{"formula": "Zr2MnAg", "sg": "P4/mmm, No. 123", "xc": "DFT (r2SCAN)", "400–700 nm absorption cross section per volume of a sphere in water in the small-particle limit [μm²/μm³]": 18, "700–1350 nm absorption cross section per volume of a sphere in water in the small-particle limit [μm²/μm³]": 5.2}
{"formula": "TlBa5I4", "sg": "I4/m, No. 87", "xc": "r2SCAN+rVV10", "400–700 nm absorption cross section per volume of a sphere in water in the small-particle limit [μm²/μm³]": 28, "700–1350 nm absorption cross section per volume of a sphere in water in the small-particle limit [μm²/μm³]": 15}
{"formula": "Ca3Al2Si4", "sg": "C2/m, No. 12", "xc": "DFT (r2SCAN)", "400–700 nm absorption cross section per volume of a sphere in water in the small-particle limit [μm²/μm³]": 9.5, "700–1350 nm absorption cross section per volume of a sphere in water in the small-particle limit [μm²/μm³]": 2.5}
{"formula": "Sc5MgZn6", "sg": "Immm, No. 71", "xc": "DFT (r2SCAN)", "400–700 nm absorption cross section per volume of a sphere in water in the small-particle limit [μm²/μm³]": 17, "700–1350 nm absorption cross section per volume of a sphere in water in the small-particle limit [μm²/μm³]": 8.5}
{"formula": "ScRhPdCu", "sg": "Pmmm, No. 47", "xc": "DFT (r2SCAN)", "400–700 nm absorption cross section per volume of a sphere in water in the small-particle limit [μm²/μm³]": 9.4, "700–1350 nm absorption cross section per volume of a sphere in water in the small-particle limit [μm²/μm³]": 4.9}
{"formula": "CaRh4P3", "sg": "P4/mmm", "xc": "DFT (r2SCAN)", "400–700 nm absorption cross section per volume of a sphere in water in the small-particle limit [μm²/μm³]": 17, "700–1350 nm absorption cross section per volume of a sphere in water in the small-particle limit [μm²/μm³]": 4.7}
{"formula": "MgIn", "sg": "I4_1/amd, No. 141", "xc": "DFT (r2SCAN)", "400–700 nm absorption cross section per volume of a sphere in water in the small-particle limit [μm²/μm³]": 4.8, "700–1350 nm absorption cross section per volume of a sphere in water in the small-particle limit [μm²/μm³]": 2.0}
{"formula": "Re6CoPd", "sg": "P-6m2, No. 187", "xc": "DFT (r2SCAN)", "400–700 nm absorption cross section per volume of a sphere in water in the small-particle limit [μm²/μm³]": 6.4, "700–1350 nm absorption cross section per volume of a sphere in water in the small-particle limit [μm²/μm³]": 3.5}